Computed values

WMo3Ni2Pt2 (Pmm2), on the lattice of WMo3Ir2Pt2
functional: PBEsol
theoretical band gap E<sub>g</sub>: 0.00 eV

tetragonal PbTiO<sub>3</sub> (P4mm, #99), -3% (001) biaxial strain
functional: r2SCANh
theoretical band gap E<sub>g</sub>: 2.87 eV

Ga<sub>5</sub>AlN<sub>6</sub> (P3m1, #156)
functional: PBE
theoretical band gap E<sub>g</sub>: 2.20 eV

4H-Ge (P6<sub>3</sub>/mmc, #194)
functional: PW91
theoretical band gap E<sub>g</sub>: 0.00 eV